Calculated properties

Q: What does PBE0-D3(BJ) on r²SCAN+rVV10 geometries give for one Kr atom in non-crystalline Ta2O5 (guest in the most stable position of one cell, its centre 3.22 Å from the nearest atom of the empty glass, nearest guest–host pair Kr–O at 3.25 Å) (remark: not checked against measurements; a learned potential made the glass)?
A: The E(host + dissolved gas) − E(host) − E(free gas) is -0.34 eV.

Task: estimate the DFT-r2SCAN result for substitutional Zn on the Si site (Zn_Si) in Mo3Si [No. 223] (remark: not checked against measurements).
Answer: Zn impurity formation energy, referenced to bulk Zn and bulk Si 1.11 eV

Q: What does DFT-r2SCAN give for Ir on N's site in Ta2N [P-31m] (the lowest of the inequivalent sites, rich limits set by the pure elements or spontaneous vacancies, ignoring other compounds) (remark: not checked against measurements)?
A: The Ir impurity formation energy in the Ta-rich limit, referenced to bulk Ir is 4.13 eV and the Ir impurity formation energy in the N-rich limit, referenced to bulk Ir is 7.21 eV.

Task: estimate the PBEsol on r²SCAN geometries result for interstitial Ga in IrO2 [P42/mnm] (remark: not checked against measurements).
Answer: solution energy of Ga relative to bulk Ga 2.45 eV

Q: What does r²SCAN+rVV10 on rescaled r²SCAN geometries give for interstitial P in TiAlN2 [I41/amd] (most stable site, P taken from PH3 with release of H2) (remark: not checked against measurements; the small cell strains the interstitial, raising its energy)?
A: The heat of solution without zero-point correction is 7.57 eV and the heat of solution with the ZPE correction calculated in r2SCAN is 7.41 eV.

Task: estimate the RPBE on r²SCAN geometries result for substitutional Fe on the Ti site (Fe_Ti) in TiB2 [No. 191] (rich limits from the elemental reference phases or the onset of spontaneous vacancy formation, neglecting secondary compound phases) (remark: not checked against measurements; may not be converged with the cell's size).
Answer: Fe impurity formation energy in the Ti-rich limit, referenced to bulk Fe 3.50 eV and Fe impurity formation energy in the B-rich limit, referenced to bulk Fe 0.39 eV

Task: estimate the PBEsol on r²SCAN geometries result for substitutional Ni on the Nb site (Ni_Nb) in NbB2 [No. 191] (remark: not checked against measurements).
Answer: Ni impurity formation energy, referenced to bulk Ni and bulk Nb 2.07 eV

Task: estimate the PBEsol on rescaled r²SCAN geometries result for Cl trapped at a vacancy of Ti in Ti2CN [No. 141] (Cl next to 5 Ti and 4 C and 5 N, host C displaced off the lattice sites, including the vacancy's formation, Cl taken from Cl2 gas, removed Ti referred to the pure element) (remark: not checked against measurements).
Answer: heat of solution without zero-point correction 6.23 eV and heat of solution with the ZPE correction calculated in r2SCAN 6.28 eV

Q: What does r²SCAN+rVV10 on rescaled r²SCAN geometries give for Cl trapped at a vacancy of C in WC [No. 187] (Cl with 6 W and 8 C neighbors, including C vacancy formation, chemical potentials from gaseous Cl2 for Cl and the pure element for C) (remark: not checked against measurements)?
A: The heat of solution without zero-point correction is 3.07 eV and the heat of solution with the ZPE correction calculated in r2SCAN is 3.13 eV.

Task: estimate the DFT-r2SCAN result for an interstitial Rh atom (Rh_i) in TiSi2 [No. 63] (remark: not checked against measurements).
Answer: solution energy of Rh relative to bulk Rh 0.31 eV

Q: What does RPBE on rescaled r²SCAN geometries give for F trapped at a vacancy of Hf in HfC [No. 225] (V_Hf-trapped F, 5 Hf/1 C coordination, host C relaxed away from lattice sites, V_Hf formation counted, F delivered by HF with H2 evolved, pure Hf reference) (remark: not checked against measurements)?
A: The heat of solution without zero-point correction is 6.37 eV and the heat of solution with the ZPE correction calculated in r2SCAN is 6.30 eV.

Task: estimate the DFT-r2SCAN result for substitutional Au on the C site (Au_C) in Mo2C [No. 60] (rich limits from the elemental reference phases or the onset of spontaneous vacancy formation, neglecting secondary compound phases) (remark: not checked against measurements).
Answer: Au impurity formation energy in the Mo-rich limit, referenced to bulk Au 6.26 eV and Au impurity formation energy in the C-rich limit, referenced to bulk Au 6.77 eV